| formula | symmetry | theory | result |
|---|---|---|---|
| Zr3ZnC2 | P63/mmc | r2SCAN meta-GGA | interband ε2 (0.5 eV) 65; interband ε2 (0.75 eV) 39; interband ε2 (1 eV) 32; interband ε2 (1.25 eV) 24; interband ε2 (1.5 eV) 17; interband ε2 (2 eV) 7.4 |
| Zr4CuC2N | R-3m | r2SCAN meta-GGA | interband ε2 (3 eV) 10; interband ε2 (5 eV) 8.8 |
| Zr3Au2Al | Fd-3m | r2SCAN meta-GGA | interband ε2 (3 eV) 11; interband ε2 (5 eV) 9.6 |
| LaRh2GeBi | #129 | r2SCAN meta-GGA | interband ε2 (0.5 eV) 72; interband ε2 (0.75 eV) 42; interband ε2 (1 eV) 32; interband ε2 (1.25 eV) 21; interband ε2 (1.5 eV) 16; interband ε2 (2 eV) 12 |